Computed values

Compound & System & Method & Remark & Result \\
\hline
Ga$_2$O$_3$ with an amorphous structure & Ga atom (bonded to 4 O; to 5 O without the defect; 3.61 Å from the defect) at an O vacancy holding one H (charge -1; as H on metal; the missing O was bonded to 3 Ga; nearest metals Ga at 1.1 Å, Ga at 1.6 Å, Ga at 2.5 Å, Ga at 3.1 Å and Ga at 3.4 Å) & r²SCAN & such values missed their lab check; a learned potential made the glass; metals trap two of the electrons, and in HSE06 such forms are almost never as stable as charge +1 & ⁷¹Ga quadrupolar coupling constant C_Q 11.3 MHz; η$_Q$ 0.83 \\
amorphous indium gallium zinc oxide with an atomic ratio of In:Ga:Zn = 4:2:3 & Ga atom (bonded to 4 O; 3.68 Å from the defect) at an O vacancy holding one H (charge -1; as H on metal; the missing O was bonded to 3 In; nearest metals In at 1.4 Å, In at 2.1 Å, In at 2.3 Å, Zn at 2.9 Å and Zn at 3.3 Å) & r²SCAN & such values missed their lab check; a learned potential made the glass; it may ionize in a larger cell; metals trap two of the electrons, and in HSE06 such forms are almost never as stable as charge +1; the sign means little, as η is near 1 & ⁷¹Ga quadrupolar coupling constant C_Q 15.8 MHz; η$_Q$ 0.94 \\
amorphous InGaZnO4 of low density (5.24 g/cm³) & Ga atom (bonded to 4 O at 1.83 to 1.85 Å), defect-free, quenched sample 6 & LAK on r2SCAN geometries & such values missed their lab check; a learned potential made the glass & ⁷¹Ga quadrupolar coupling constant C_Q -14.3 MHz \\
amorphous indium gallium zinc oxide with an atomic ratio of In:Ga:Zn = 1:3:6 & Ga atom (neighbours O at 1.80, 1.89 and 1.89 Å; H at 1.60 Å; nearest metal Zn at 3.04 Å; 1.6 Å from the defect) at an O vacancy holding two H (charge +2; as one H on metal and a hydroxyl; the missing O was bonded to 1 Ga and 3 Zn; nearest metals Ga at 1.7 Å, Zn at 2.0 Å, Zn at 2.1 Å, Zn at 2.4 Å and Ga at 3.3 Å) & r²SCAN & such values missed their lab check; a learned potential made the glass; includes a lasting rearrangement of the glass & ⁷¹Ga quadrupolar coupling constant C_Q -19.5 MHz; η$_Q$ 0.36 \\
amorphous indium gallium zinc oxide with an atomic ratio of In:Ga:Zn = 1:3:2 & Ga atom (bonded to 5 O at 1.84 to 2.11 Å), defect-free, melt-quenched sample 2 & r2SCAN with semicore states & such values missed their lab check; a learned potential made the glass; the sign means little, as η is near 1 & ⁷¹Ga quadrupolar coupling constant C_Q -19.0 MHz \\
amorphous In-Ga-Zn oxide (In:Ga:Zn = 1:4:1) & Ga atom (bonded to 4 O at 1.83 to 1.89 Å) (the highest in coupling of 3 such), defect-free, quenched sample 2 & r²SCAN & such values missed their lab check; a learned potential made the glass & ⁷¹Ga quadrupolar coupling constant C_Q 25.6 MHz; η$_Q$ 0.52 \\
amorphous indium-gallium oxide (1:5 In:Ga) & Ga atom (bonded to 4 O at 1.80 to 1.87 Å), defect-free, melt-quenched sample 2 & LAK on r2SCAN geometries & such values missed their lab check; a learned potential made the glass & ⁷¹Ga quadrupolar coupling constant C_Q 17.8 MHz \\
amorphous indium-gallium oxide (1:1 In:Ga) & Ga atom (bonded to 4 O; 3.76 Å from the defect) at interstitial H (charge +1; as a hydroxyl; nearest metals Ga at 2.4 Å, In at 2.7 Å, In at 2.8 Å, Ga at 3.1 Å and Ga at 3.3 Å) & HSE06 on r2SCAN geometries & such values missed their lab check; a learned potential made the glass & ⁷¹Ga quadrupolar coupling constant C_Q 8.5 MHz \\
amorphous indium gallium zinc oxide with an atomic ratio of In:Ga:Zn = 2:2:1 & Ga atom (bonded to 5 O at 1.83 to 2.19 Å), defect-free, melt-quenched sample 4 & LAK on r2SCAN geometries & such values missed their lab check; a learned potential made the glass; the sign means little, as η is near 1 & ⁷¹Ga quadrupolar coupling constant C_Q -11.9 MHz \\
amorphous indium gallium zinc oxide with an atomic ratio of In:Ga:Zn = 1:2:1 & Ga atom (bonded to 4 O at 1.85 to 1.89 Å), defect-free, melt-quenched sample 2 & LAK on r2SCAN geometries & such values missed their lab check; a learned potential made the glass & ⁷¹Ga quadrupolar coupling constant C_Q 14.2 MHz \\
amorphous indium gallium zinc oxide with an atomic ratio of In:Ga:Zn = 3:1:1 & Ga atom (bonded to 4 O; 3.27 Å from the defect) at interstitial H (charge -1; as a hydroxyl; nearest metals In at 2.4 Å, In at 2.5 Å, In at 2.9 Å, Ga at 2.9 Å and Ga at 3.3 Å) & r²SCAN & such values missed their lab check; a learned potential made the glass; metals trap two of the electrons, and in HSE06 such forms are almost never as stable as charge +1 & ⁷¹Ga quadrupolar coupling constant C_Q 19.8 MHz; η$_Q$ 0.55 \\
amorphous indium-gallium oxide (1:2 In:Ga) & Ga atom (bonded to 6 O; 3.50 Å from the defect) at an O vacancy (charge +2; the missing O was bonded to 1 In and 2 Ga; nearest metals Ga at 1.8 Å, Ga at 2.2 Å, In at 2.7 Å, Ga at 3.5 Å and Ga at 3.5 Å) & r²SCAN & such values missed their lab check; a learned potential made the glass; includes a lasting rearrangement of the glass & ⁷¹Ga quadrupolar coupling constant C_Q -23.6 MHz; η$_Q$ 0.09 \\
amorphous indium gallium zinc oxide with an atomic ratio of In:Ga:Zn = 4:1:1 & Ga atom (bonded to 5 O; 3.56 Å from the defect) at interstitial H (charge -1; as H on metal; nearest metals In at 1.8 Å, In at 2.5 Å, In at 2.9 Å, Zn at 3.3 Å and Zn at 3.5 Å) & LAK on r2SCAN geometries & such values missed their lab check; a learned potential made the glass; usually not the lowest form at this charge; includes a lasting rearrangement of the glass & ⁷¹Ga quadrupolar coupling constant C_Q 14.7 MHz \\
amorphous indium gallium zinc oxide with an atomic ratio of In:Ga:Zn = 2:1:2 & Ga atom (bonded to 4 O; 2.49 Å from the defect) at interstitial H (charge -1; as a hydroxyl; nearest metals Zn at 2.4 Å, Ga at 2.5 Å, Ga at 2.6 Å, In at 2.8 Å and Ga at 2.8 Å) & r²SCAN & such values missed their lab check; a learned potential made the glass; the structure isn't a minimum in HSE06; it may ionize in a larger cell; metals trap two of the electrons, and in HSE06 such forms are almost never as stable as charge +1; includes a lasting rearrangement of the glass & ⁷¹Ga quadrupolar coupling constant C_Q -12.5 MHz; η$_Q$ 0.83 \\
amorphous indium gallium zinc oxide with an atomic ratio of In:Ga:Zn = 3:1:2 & Ga atom (bonded to 4 O; 3.66 Å from the defect) at an O vacancy holding one H (charge +1; as H on metal; the missing O was bonded to 2 In and 2 Zn; nearest metals Zn at 1.8 Å, In at 2.1 Å, In at 2.5 Å, Zn at 2.6 Å and In at 3.1 Å) & r²SCAN & such values missed their lab check; a learned potential made the glass & ⁷¹Ga quadrupolar coupling constant C_Q -12.4 MHz; η$_Q$ 0.85 \\
amorphous indium gallium zinc oxide with an atomic ratio of In:Ga:Zn = 1:1:2 & Ga atom (bonded to 6 O; 3.61 Å from the defect) at an O vacancy (charge +2; the missing O was bonded to 1 In, 1 Ga and 2 Zn; nearest metals Zn at 2.4 Å, In at 2.4 Å, Zn at 2.6 Å, Ga at 2.8 Å and Ga at 3.6 Å) & HSE06 on r2SCAN geometries & such values missed their lab check; a learned potential made the glass; includes a lasting rearrangement of the glass & ⁷¹Ga quadrupolar coupling constant C_Q 14.4 MHz \\
amorphous indium-gallium oxide (2:1 In:Ga) & Ga atom (bonded to 4 O at 1.83 to 1.94 Å), defect-free, melt-quenched sample 1 & r2SCAN with semicore states & such values missed their lab check; a learned potential made the glass & ⁷¹Ga quadrupolar coupling constant C_Q 21.0 MHz \\
amorphous In-Ga oxide (In:Ga = 3:1) & Ga atom (bonded to 4 O; 3.54 Å from the defect) at interstitial H (charge -1; as H on metal; nearest metals Ga at 1.5 Å, Ga at 3.0 Å, In at 3.0 Å, Ga at 3.1 Å and Ga at 3.2 Å) & LAK on r2SCAN geometries & such values missed their lab check; a learned potential made the glass; usually not the lowest form at this charge & ⁷¹Ga quadrupolar coupling constant C_Q 15.2 MHz \\
amorphous indium gallium zinc oxide with an atomic ratio of In:Ga:Zn = 1:1:4 & Ga atom (bonded to 4 O; 2.31 Å from the defect) at interstitial H (charge -1; as H on metal; nearest metals Ga at 1.5 Å, Ga at 2.3 Å, Zn at 2.5 Å, Zn at 3.0 Å and Ga at 3.1 Å) & r²SCAN & such values missed their lab check; a learned potential made the glass; usually not the lowest form at this charge & ⁷¹Ga quadrupolar coupling constant C_Q -9.9 MHz; η$_Q$ 0.67 \\
amorphous gallium-zinc oxide (1:2 Ga:Zn) & Ga atom (bonded to 4 O at 1.82 to 1.89 Å), defect-free, melt-quenched sample 2 & r2SCAN with semicore states & such values missed their lab check; a learned potential made the glass & ⁷¹Ga quadrupolar coupling constant C_Q -12.3 MHz \\
amorphous gallium-zinc oxide (5:1 Ga:Zn) & Ga atom (bonded to 5 O; to 4 O without the defect; 2.76 Å from the defect) at interstitial H (charge +1; as a hydroxyl; nearest metals Ga at 2.5 Å, Zn at 2.6 Å, Ga at 2.8 Å, Ga at 3.4 Å and Zn at 3.5 Å) & r²SCAN & such values missed their lab check; a learned potential made the glass; includes a lasting rearrangement of the glass & ⁷¹Ga quadrupolar coupling constant C_Q 15.1 MHz; η$_Q$ 0.27 \\